Calculated properties

bare θ-TaN(0001), ending in Ta, surface Ta atom (bonded to H and 3 N; level with the adsorbate-free surface's top heavy atom; one of 3 alike) beside reacted iPrOH (split into C3H7O (on Ta) and H (on Ta)), coverage 1.12 per nm²; r²SCAN+rVV10 (remark: the surface is metastable, as it has a lower form; other products may be lower); bond length Ta-H 1.99 Å; shortest bond length Ta-N 2.22 Å; longest bond length Ta-N 2.25 Å
(111) face of bare gold, ordered monolayer of the carboxylic acid C13H23F3O2 (R-COOH → RCOO* + ½ H2, R = 12,12,12-trifluorododecyl), 3.43 molecules per nm², 1 per cell; rev-vdW-DF2 (remark: this kind of calculation missed its lab check; without the herringbone reconstruction); monolayer thickness (from the uncoated surface's top atom to the molecules', not counting H) 13.8 Å
Ce(C3H2O4)2(H2O)4⁻ (aq), square antiprismatic, doublet, ligand bound by 4 carboxyl O; ligand, in any protonation state: malonate; B3LYP-D4/C-PCM with no outer waters; shortest bond length from Ce to the ligand's carboxyl O 2.419 Å; longest bond length from Ce to the ligand's carboxyl O 2.471 Å; shortest bond length from Ce to water 2.624 Å; longest bond length from Ce to water 2.737 Å
a (001) superlattice of anatase TiO2 and HfO2, 5 and 1 cation planes in turn, stress-free, space group C2, the ideal anatase cell's axes a ≤ b; GGA-PBEsol (remark: the same calculation in r2SCAN+rVV10 missed its lab check; functionals disagree on whether it's polar; the cell is polar, so this may be a frozen ferroelectric's response; its symmetry isn't settled); soft-mode frequency along a 81 cm-1; soft-mode frequency along b 81 cm-1; soft-mode frequency along c 81 cm-1; soft-mode share of the ionic permittivity along a 0.13; soft-mode share of the ionic permittivity along b 0.13; soft-mode share of the ionic permittivity along c 0.10
N2H4* → NH2NH* + H* on Ru(10-15) with 1.2 chd per nm², 1.69 nm² cell, chd: 1,3-cyclohexadiene; rev-vdW-DF2 (remark: this method missed its lab check on clean surfaces' barriers; any barrier to entering the layer is left out); energy of the transition state relative to the gas-phase reactant -0.96 eV
m-zirconium dioxide, complex formed by the O vacancy and an Y-on-Zr substitution, charge 0, spin 1/2, on the O site with 3 Zr at a mean 2.09 Å, about C1 symmetry, nucleus: Zr with 7 O at 2.06 to 2.27 Å, 3.4 Å from the atom with the most spin; HSE; net spin on the atom (in its Voronoi cell) 0.006 electrons; net s spin on the atom (in its PAW sphere) 0.002 electrons; net d spin on the atom (in its PAW sphere) 0.004 electrons
Si2CN4 [Aea2], interstitial Ni; HSE (remark: a lower state may be missing; less sure for a partly filled d or f shell; the host's gap may be too narrow; this method missed its lab check); transition level above valence band (+2/+1) 1.45 eV; transition level below conduction band (+2/+1) 4.34 eV; transition level above valence band (+1/0) 3.31 eV; transition level below conduction band (+1/0) 2.47 eV; transition level above valence band (0/-1) 4.08 eV; transition level below conduction band (0/-1) 1.70 eV
reaction Ir(MeCp)(cod)* → Ir(MeCp)* + cod* on Ir(211) precovered with 1.1 (MeCp) per nm², 1.82 nm² cell, cod: 1,5-cyclooctadiene; r²SCAN+rVV10//rev-vdW-DF2 (remark: the same calculation in rev-vdW-DF2 missed its lab check on clean surfaces' barriers; an adsorbate's ring lies on the surface, and has nearly left its metal; DFT didn't follow the whole path); activation barrier from the adsorbed reactant 0.75 eV
hydroxylated α-cristobalite SiO2(101) (single silanols, 4.9 OH/nm²), band of the Zr-O stretch of OH bonded to Zr (the higher in wavenumber of 2 such; one mode per cell) at the reacting site before the step Zr-O-H* + Hf(NMe2)4 → Zr-O-Hf(NMe2)3* + HNMe2 (earlier: ZrCl4 binds at O-H and loses Cl as HCl, then H2O replaces the grafted group's Cl with OH, releasing HCl (three times)), 1.6 nm² cell; GGA-PBEsol; mean length of the stretching bonds 1.913 Å
the gas-phase dissociation CoCp(py) → Co(py) + Cp, py: pyridine; r²SCAN-D4//ωB97X-D3(BJ) (remark: not checked against measurements); bond dissociation energy at 0 K 3.79 eV
pristine β-Ga2O3(010), top Ga atom (originally bonded to 3 O) carrying 3 Cl and 1 NMe3 (the surface has 3 H on its O atoms), 1.37 nm² cell; r²SCAN+rVV10 (remark: a state may be metastable; the surface is metastable, as it has a lower form); Bader charge of the Ga atom 1.85 e; total Bader charge of the ligands -1.72 e; outward displacement of the Ga atom 1.95 Å; length of the Ga atom's shortest bond to the surface 1.83 Å; number of the Ga atom's remaining bonds to the surface 2
gaseous NiCl2(NCMe), name: (acetonitrile)dichloronickel; binary-encounter-Bethe (BEB) theory on G0W0 levels//ωB97X-D3(BJ) (remark: not checked against measurements); peak total electron-impact ionization cross section 16.1 Å²; electron energy at the peak of the ionization cross section 82 eV
(O2)_i in amorphous In–Ga–Zn–O (In:Ga:Zn = 2:1:3), mean over sites beside voids; DD-PBE0 (remark: a learned potential made the glass; not checked against measurements, and a related check on crystals missed); effective correlation energy U 0.13 eV
gas-phase reaction Hf(CH3O)(MeCp)2(CH3) + cyclo[OSiH2OSiH2OSiH2] → Hf(OSiH2OSiH2OSiH2CH3)(CH3O)(MeCp)2, second reactant: a molecular model of a siloxane ring of three Si; surface modeled: silica; ωB97X-D3(BJ); Hf-C distance (broken bond, in the product) 6.39 Å; Hf-C Mayer bond order (broken bond, in the product) 0.00; Hf-O distance (new bond in the product) 2.01 Å; Hf-O Mayer bond order (new bond in the product) 0.84; Si-C distance (new bond in the product) 1.86 Å; Si-C Mayer bond order (new bond in the product) 1.14
the aqueous cleavage of the Ge-Ge bond of Ge(OH)3-GeH3 (a cluster model of germanium) by NH2O⁻, 3 further explicit waters, etchant at 1 mol/L, associative path; ωB97M-V/SMD//B3LYP-D4 (remark: this method missed its lab check; the change with temperature is unreliable; ωB97M-V's barriers for Ge and SiGe are far above those from measured etch rates); Gibbs energy barrier at 80 °C (largest rise from the reactants or any minimum reached first) 89.7 kJ/mol; log10 of the Eyring rate per bond in s⁻¹ (80 °C, 1 mol/L of etchant) -0.4
amorphous In-Zn mixed oxide with a molar In-to-Zn ratio of 5:1, Zn atom (bonded to 5 O; 3.96 Å from the defect) at an O vacancy holding two H (charge +2; as one H on metal and a hydroxyl; the missing O was bonded to 3 In; nearest metals In at 2.0 Å, In at 2.1 Å, In at 2.3 Å, Zn at 3.4 Å and In at 3.6 Å); HSE06 on r²SCAN geometries (remark: such values missed their lab check; a learned potential made the glass; the sign means little, as η is near 1); quadrupole coupling C_Q of ⁶⁷Zn 20.1 MHz
amorphous GeS2, reaction S-S + NH3 → S-NH2 + H-S of one molecule with one S-S bond, at one 2.06 Å bond picked as typical, with the attacked S bonded to 2 S, and the leaving S to 1 S and 1 Ge at an angle of 96° to the bond; PBE0-D3(BJ) on r²SCAN+rVV10 geometries (remark: not checked against measurements; a learned potential made the glass); energy of the molecule beside the bond before it reacts (relative to the free gas and the empty glass) -0.41 eV
hydroxylated wurtzite ZnO(10-10), with 3.0 terminal OH, 3.0 bridging OH and 3.0 H2O per nm², Ti atom (in Cl3Ti; bonded to 3 Cl, and to 2 O of the surface) of the adsorbed product of the step O-H* + TiCl4 → O-TiCl3* + HCl, coverage 0.75 per nm²; r²SCAN+rVV10 (remark: the product may have lower forms); shortest bond length Ti-Cl 2.24 Å; longest bond length Ti-Cl 2.38 Å; shortest bond length Ti-O (to the surface) 1.71 Å; longest bond length Ti-O (to the surface) 2.09 Å; height above the adsorbate-free surface's top heavy atom 1.1 Å
cubic yttria, complex formed by the Y vacancy and a Si-on-Y substitution, charge -1, spin 1/2, on the Y site with 6 O at a mean 2.28 Å and the Y site with 6 O at a mean 2.28 Å, about C1 symmetry, nucleus: Y with 6 O at 2.24 to 2.35 Å, 5.32 Å from the atom with the most spin; HSE (remark: this charge is never the stable one); net spin on the atom (in its Voronoi cell) 0.001 electrons; net p spin on the atom (in its PAW sphere) 0.001 electrons
interstitial H near the interfaces of the Si(001)/SiO2/Hf0.5Zr0.5O2 stack, 0.7 Å into the amorphous SiO2 from interface 1, the upper (001) face of Si against SiO2, bonded to 2 Si at charge +1, bonded to 1 Si at charge -1; HISS (remark: one site in one model; shallow levels aren't counted; its rebonding leaves an atom further out short of a bond; its depth differs with its charge); stable charge with the Fermi level at the VBM of Si 1 e; stable charge with the Fermi level at the CBM of Si -1 e
gas-phase dissociation Sb(NEtMe)2(OH) → Sb(NEtMe)2 + OH; PBE0-D3(BJ)//ωB97X-D3(BJ) (remark: not checked against measurements); bond dissociation energy at 0 K 3.53 eV
Al0.25Ga0.75N/SiO2 heterostructure formed on the polar surfaces of Al0.25Ga0.75N, O atom (bonded to 1 Si at 1.64 Å and 2 Ga at 1.95 to 2.10 Å; 2.1 Å from the defect's centre; 0.6 Å into the amorphous SiO2 from the interface at the metal face (0001) of Al0.25Ga0.75N) at a Ga dangling bond (backed by three N) (charge +1; 0.7 Å into the Al0.25Ga0.75N from the interface at the metal face (0001) of Al0.25Ga0.75N) in a stack; HSE06 ΔSCF (remark: atoms' shifts narrowly missed their lab check; one small model of the interface); core-level O 1s binding-energy shift (relative to the mean line inside the amorphous SiO2 without the defect) -0.15 eV
zinc-blende gallium(III) phosphide [F-43m], Ge-on-P substitution, charge 0, spin 1/2, about C1 symmetry, nucleus: P with 4 Ga at 2.36 to 2.39 Å, 3.81 Å from the atom with the most spin; DD-PBE0 on HSE06 geometries (remark: sensitive to the k-mesh); net spin on the atom (in its Voronoi cell) 0.047 electrons
hydroxylated hexagonal La2O3(0001) with a surface OH concentration of 10.0 × 10¹⁴ cm⁻², surface O atom (bonded to 3 La, and to W of the adsorbate; 0.7 Å below the adsorbate-free surface's top heavy atom) beside the adsorbed product of the step O-H* + WF6 → O-WF5* + HF, coverage 0.83 per nm²; r²SCAN+rVV10 (remark: one of several forms of this termination; the surface is metastable, as it has a lower form; the product may have lower forms); shortest bond length O-La 2.58 Å; longest bond length O-La 2.79 Å; bond length O-W (to the adsorbate) 1.84 Å